Computed values

When Ni2PtCo (P4/mmm) is calculated with optB88-vdW, the cell volume per atom is 12.2 A^3/atom. We ran DFT (LDA) on CuHfGe (P6₃mc) (same cell size and shape as HfCuSn) and found that its density of states within about 0.2 eV of the Fermi energy is 0.387 states/eV per atom.